Ba2Cu2O3 (space group C2/m) | HSE06 hybrid DFT | calculated min. direct gap: 3.710 eV
nickel(IV) oxide (space group P63mc), nanosheet, N = 2 layers | optPBE-vdW | ionisation energy: 8.35 eV
ordered Sr0.75Ca0.25Ag2 (space group C2) | r2SCAN meta-GGA | calculated VBM–CBM gap: 0.00 eV
Sr2AuGa4Ge3 (space group P-4m2), Cd(Au) defect, 1 out of 4 | PET-OMAD-S (machine-learned potential) | substitutional energy: 0.81 eV
RhPdAs(100) surface (space group P4/nmm), 9.6 Å thick film | HSE06 hybrid DFT | calculated VBM–CBM gap: 0.00 eV
dinickel germanide (space group P63/mmc), Pt(Ni) defect (14-fold site), 1 out of 24 | r2SCAN meta-GGA | DOS near E_F (about ±0.4 eV): 0.547 states/eV per atom
Y4Ge2N (space group I4/mmm), As(Ge) defect, 1 out of 10 | r2SCAN meta-GGA | DOS near E_F (about ±0.4 eV): 0.599 states/eV per atom
AlSBr (space group C2/m), Cd(Al) defect, 1 out of 12 | HSE06+D3(BJ) | calculated largest energy gap near the Fermi level: 3.280 eV | calculated energy separation between the highest filled and lowest empty states: 1.021 eV | net spin magnetic moment per cell: 1 μ_B | maximum spin magnetic moment on a single atom: 0.465 μ_B
TiTaAlC (space group P-6m2), N(C) defect, 1 out of 8 | r2SCAN+SOC | DOS near E_F (about ±0.4 eV): 0.333 states/eV per atom
SnSi2Ge3 (space group C2221) | rVV10 | V/N: 25.0 Å³ per atom
Pu2Pd2In (space group P4/mbm), (101) surface, 5.2 Å film | DFT (PBEsol) (remark: not the ground state) | net magnetization: 2.31 Bohr magnetons per atom
HfPt2S6 (space group R-3) | PET-OMAD-S+D3(BJ) (machine-learned potential) (remark: doubtful: it relaxed to a cell whose proportions differ from the given one's by over 8%; without LO-TO splitting) | ω_max(Γ): 346 cm^-1
Sr2Pd2Ga (space group C2/c) | r2SCAN meta-GGA | separation of the closest pair of atoms: 2.580 Å
KLiHgF6 (space group P312) | vdW-DF-cx | wavenumber of the lowest-lying optical phonon at the Brillouin zone centre (negative if imaginary): 56.03 cm^-1
Mn2AuC(11-20) surface (space group R-3m), 7.2 Å thick film | r2SCAN meta-GGA (remark: doubtful) | surface energy γ: 1.84 J/m^2
Mg2Rh, (110) surface slab, ≈11 Å thick, Mg → Al substitution at the outermost Mg sites | DFT (PBEsol) | mean nearest-neighbour distance: 2.574 Å | thickness between the outermost atoms: 8.729 Å | nearest-neighbour separation between a substitutional atom and the host film: 2.513 Å
Mo3B2 (space group P4/mbm), Cl(B) defect, 1 out of 12 | r2SCAN meta-GGA | unit cell dimension a: 6.082 Å | unit-cell parameter c: 3.181 Å | mean shortest interatomic distance from the doping site: 2.276 Å | ΔV_atom/V_atom: 3.135 %
HfMoGe(001) surface (space group Pnma), 8.3 Å thick film | r2SCAN meta-GGA | surface energy γ: 2.31 J/m^2
HfZrBiSb(11-20) surface (space group P-3m1), 10.3 Å thick film | HSE12s | DOS near E_F (about ±0.2 eV): 0.525 states/eV per atom
Ru4RhAl5(101) surface (space group P4/mmm), 8.7 Å thick film | HSE12s+SOC | calculated VBM–CBM gap: 0.00 eV
La2Rh2In (space group P4/mbm), (100) surface, 11.4 Å film | HSE12 | DOS near E_F (about ±0.2 eV): 0.430 states/eV per atom
Ir2CoNi(100) surface (space group I-4m2), 3.6 Å thick film | DFT (PBEsol) | DOS near E_F (about ±0.2 eV): 1.584 states/eV per atom | spin polarization near E_F: -30.32 % | maximum spin magnetic moment on a single atom: 1.775 μ_B
Ni2Si (space group P-62m), (10-10) surface, 11.1 Å film | HSE06 hybrid DFT (remark: doubtful: it includes the strain energy of another functional's geometry) | surface energy γ: 2.30 J/m^2
Rb2NbBr4I2 (space group I4/mmm), neutral Va(I) defect, 36-atom supercell, elemental reference states | PET-OMat-S (machine-learned potential) | formation energy E_f: 1.38 eV
Zr6N2O (space group Pnnm) | DFT (PBEsol) (remark: without LO-TO splitting) | ω_max(Γ): 509 cm^-1
Ba3In2O4S2(101) surface (space group I4/mmm), 8.4 Å thick film | r2SCAN+D3(BJ)-ATM | ionisation energy: 4.71 eV
LaTaGe (space group P4/nmm) | DFT (PBEsol) | wavenumber of the lowest-lying optical phonon at the Brillouin zone centre (negative if imaginary): 81.04 cm^-1
Ta2N (space group P-31m), Br substituting for N (site 1 of 2), 1 in 9 | r2SCAN+SOC | substitutional energy: 9.26 eV
YScAs (space group P4/nmm), (100) surface, 4.1 Å film | DFT (PBEsol) | workfunction: 3.29 eV
Sr3Zn3Ga (space group P-1) | r2SCAN meta-GGA | unit cell dimension a: 4.663 Å | unit cell dimension b: 6.088 Å | unit-cell parameter c: 15.04 Å
Hf6NiSe2(10-10) surface (space group P-62m), 19.0 Å thick film | BLYP (remark: doubtful: it includes the strain energy of another functional's geometry) | surface energy γ: 0.70 J/m^2
Sr2In2Bi2As (space group C2/m) | vdW-DF2 | DOS near E_F (about ±0.4 eV): 0.343 states/eV per atom